{"formula": "Na2CdSn", "sg": "P63/mmc", "case": "neutral Na vacancy, 32-atom cell", "xc": "DFT (PBE)", "calculated energy of the lowest unoccupied state relative to the highest occupied state [eV]": 0.000}
{"formula": "ordered In0.5Al1.5O3", "sg": "R3, rhombohedral", "xc": "HSE06@PBE", "calculated largest gap near E_F [eV]": 5.499, "calculated energy of the lowest unoccupied state relative to the highest occupied state [eV]": 5.499}